First-principles data

With PBEsol, we obtain for Cu2ZrP2 in P-3m1 (+3% uniaxial strain along [0001]) a DOS within ~0.2 eV of EF of 0.163 states/eV per atom, a strain-induced change in total energy of 7.876 meV per atom and a longitudinal stress in uniaxial tension (+) or compression (−) of 5.551 GPa.

Calculations on Hf4ON in Cmmm with LDA (VWN) yield a DOS within ~0.2 eV of EF of 0.406 states/eV per atom.

With HSEsol+SOC, we obtain for trigonal InSnSb in No. 156 (+1.5% uniaxial strain along [0001]) a DOS within ~0.2 eV of EF of 0.299 states/eV per atom, a Fermi velocity averaged over the Fermi surface of 10.60 10⁵ m/s and a longitudinal stress in uniaxial tension (+) or compression (−) of 0.556 GPa.

With vdW-DF-C09, we obtain for rhombohedral Cu3Ni in No. 166 a DOS within ~0.2 eV of EF of 0.511 states/eV per atom and a Fermi velocity averaged over the Fermi surface of 5.446 10⁵ m/s.

Calculations on hexagonal VP (vanadium phosphide) in No. 194 (started as wurtzite) with MS2 yield a DOS within ~0.2 eV of EF of 0.855 states/eV per atom, a Fermi velocity averaged over the Fermi surface of 2.271 10⁵ m/s and a relative energy E_rel vs. the NiAs-type polymorph of 453.8 meV per atom.

Calculations on tetragonal TaTiSi2P2 in No. 99 with LDA (VWN) yield a DOS within ~0.2 eV of EF of 0.244 states/eV per atom.

With LDA+U, we obtain for Ca3InO in Pm-3m a DOS within ~0.2 eV of EF of 0.738 states/eV per atom.

With PBEsol+SOC, we obtain for DyCoSi3 in I4mm (on the lattice of DyIrSi3) a DOS within ~0.2 eV of EF of 1.446 states/eV per atom, a maximum spin magnetic moment on a single atom of 4.501 μ_B and a highest atom-resolved orbital moment mL in absolute value of 3.154 μ_B.

With WC, we obtain for tetragonal TiNbRu2 in No. 123 (+3.6% shear strain between [100] and [001]) a DOS within ~0.2 eV of EF of 1.066 states/eV per atom and a Fermi velocity averaged over the Fermi surface of 3.118 10⁵ m/s.

With BEEF-vdW, we obtain for rhombohedral Al5P3Bi2 in No. 160 a DOS within ~0.2 eV of EF of 0.087 states/eV per atom.

With r²SCAN, we obtain for cubic PdNiIn2 in No. 225 a DOS within ~0.2 eV of EF of 0.384 states/eV per atom, a Fermi velocity averaged over the Fermi surface of 9.094 10⁵ m/s, an arithmetic mean of the Voigt and Reuss shear moduli of 34.60 GPa, an aggregate Young's modulus Y (VRH) of 95.61 GPa, a single-crystal elastic constant C11 of 156.0 GPa and a single-crystal elastic constant C12 of 123.9 GPa.

Calculations on HfNb3C2N2 in P3m1 with SCAN yield a DOS within ~0.2 eV of EF of 0.386 states/eV per atom.

With PBEsol, we obtain for cubic HfIrGa in No. 216 (on the lattice of HfIrSn) a DOS within ~0.2 eV of EF of 1.677 states/eV per atom and a Fermi velocity averaged over the Fermi surface of 2.113 10⁵ m/s.

Calculations on rhombohedral Au2CuIn2Sn in No. 160 with HSE06 yield a DOS within ~0.2 eV of EF of 0.309 states/eV per atom.

With SCAN, we obtain for hexagonal Nb4GaC2P in No. 187 a DOS within ~0.2 eV of EF of 0.363 states/eV per atom.

Calculations on monoclinic InGa2AlN2As2 in No. 6 (at 6 GPa) with HISS yield a DOS within ~0.2 eV of EF of 0.058 states/eV per atom.